Crystal; Space group; Method; Result
NdCu2BS4; P3121; r²SCAN; "shear modulus μ 48 GPa; Young's modulus E 122 GPa"
YTaB4; #191; r²SCAN; "density 8.39 g/cm^3; energy relative to competing phases -51 meV per atom; crystal binding energy relative to isolated atoms 6.93 eV per atom; D(EF) 0.15 per eV per atom"